Calculations on F on O's site in amorphous InGaZnO4 (cooled at 270 K/ps) (at an O site originally bonded to Ga at 1.80 Å, In at 2.16 Å, In at 2.17 Å) with DD-PBE0 (remark: a learned potential made the glass; not checked against measurements; one site in one model; one of its charges may have a lower form; includes a lasting rearrangement of the glass) yield a transition level (1-/1+) below Ec of -0.06 eV.